Relaxed structures from a DFT study of the reaction Cu(acac)2* → Cu(CH3C(O)CHC(CH2)O)(acac)* + H* on Al-terminated θ-CuAl2(001) precovered with 16.4 H per nm²

They can include metastable forms and reference structures, such as a clean host or a free molecule. Learned potentials proposed many of the starting structures, and made any amorphous part.

A slab (Al80Cu30H30), relaxed in rev-vdW-DF2 with the first 60 atoms held:
140
Lattice="13.5152 0 0 0 13.5152 0 0 0 25" pbc="T T F"
Al 2.275 0.068 6
Al 5.474 0.428 6
Al 13.447 2.275 6
Al 3.131 2.635 6
Al 7.681 2.771 6
Al 10.88 3.131 6
Al 5.338 4.978 6
Al 8.537 5.338 6
Al 13.087 5.474 6
Al 2.771 5.834 6
Al 10.744 7.681 6
Al 0.428 8.041 6
Al 4.978 8.177 6
Al 8.177 8.537 6
Al 2.635 10.384 6
Al 5.834 10.744 6
Al 10.384 10.88 6
Al 0.068 11.24 6
Al 8.041 13.087 6
Al 11.24 13.447 6
Cu 0 0 7.218
Cu 9.461 1.352 7.218
Cu 5.406 2.703 7.218
Cu 1.352 4.055 7.218
Cu 10.812 5.406 7.218
Cu 6.758 6.758 7.218
Cu 2.703 8.109 7.218
Cu 12.164 9.461 7.218
Cu 8.109 10.812 7.218
Cu 4.055 12.164 7.218
Al 3.987 0.924 8.435
Al 7.186 1.284 8.435
Al 11.736 1.419 8.435
Al 1.419 1.779 8.435
Al 9.393 3.627 8.435
Al 12.591 3.987 8.435
Al 3.627 4.122 8.435
Al 6.826 4.482 8.435
Al 1.284 6.33 8.435
Al 4.482 6.69 8.435
Al 9.033 6.826 8.435
Al 12.232 7.186 8.435
Al 6.69 9.033 8.435
Al 9.889 9.393 8.435
Al 0.924 9.529 8.435
Al 4.122 9.889 8.435
Al 12.096 11.736 8.435
Al 1.779 12.096 8.435
Al 6.33 12.232 8.435
Al 9.529 12.591 8.435
Cu 0 0 9.653
Cu 9.461 1.352 9.653
Cu 5.406 2.703 9.653
Cu 1.352 4.055 9.653
Cu 10.812 5.406 9.653
Cu 6.758 6.758 9.653
Cu 2.703 8.109 9.653
Cu 12.164 9.461 9.653
Cu 8.109 10.812 9.653
Cu 4.055 12.164 9.653
Al 5.501 0.413 10.69
Al 7.688 2.914 10.716
Al 10.793 3.137 10.696
Al 8.026 13.095 10.701
Al 11.234 13.325 10.747
Al 2.781 5.801 10.839
Al 2.3 0.018 10.868
Al 0.325 2.141 10.931
Al 3.175 2.695 10.874
Al 5.353 4.97 10.873
Al 13.048 5.228 10.92
Al 8.591 5.506 10.914
Al 10.744 7.68 10.916
Al 0.488 8.3 10.9
Al 8.178 8.502 10.928
Al 2.634 10.399 10.897
Al 10.369 10.807 10.851
Al 5.863 10.948 10.853
Al 0.053 11.265 10.892
Al 4.845 7.779 11.028
H 5.365 9.396 11.234
H -0.001 6.755 11.396
H 12.222 2.606 11.51
Cu 5.411 2.765 12.116
Cu 2.653 8.127 12.125
Cu 8.007 10.745 12.114
Cu 4.063 12.163 12.138
Cu 9.478 1.263 12.161
Cu 1.425 4.028 12.203
Cu 10.898 5.363 12.159
Cu 6.784 6.716 12.151
Cu 12.172 9.473 12.191
Cu 0.127 13.476 12.183
Al 7.065 1.156 12.795
Al 3.986 0.951 12.881
Al 11.821 1.434 12.887
Al 9.177 3.611 12.871
Al 6.442 9.007 13.181
Al 9.911 9.47 13.198
Al 9.818 12.182 13.156
Al 1.562 6.218 13.287
H 7.984 11.786 13.346
Al 6.483 4.602 13.449
H 4.311 5.432 13.419
Al 3.942 9.934 13.379
H 9.203 0.3 13.485
Al 1.189 1.853 13.545
Al 3.576 3.864 13.491
Al 12.84 4.333 13.542
H 10.209 4.939 13.537
Al 11.882 7.295 13.485
Al 0.831 9.128 13.531
Al 12.654 11.586 13.536
Al 1.998 12.319 13.541
H 1.212 10.8 13.563
Al 6.069 11.889 13.567
H 0.044 6.805 13.697
H 12.044 2.787 13.864
Al 4.051 7.051 13.858
H 9.465 8.015 13.925
H 11.242 12.596 13.915
H 6.722 0.052 13.99
H 2.817 1.367 14.012
H 8.038 3.912 14.034
Al 8.019 7.097 14.206
H 9.92 10.713 14.373
H 2.515 6.289 14.671
H 7.234 8.572 14.695
H 3.28 10.206 14.824
H 0.603 2.05 15.02
H 3.397 3.504 15.035
H 5.987 4.679 14.972
H 11.477 7.396 15.025
H 12.872 4.838 15.055
H 0.783 8.682 15.061
H 12.947 11.38 15.093
H 6.053 11.493 15.116
H 2.136 12.811 15.052
H 4.832 7.455 15.185
H 8.43 6.198 15.447
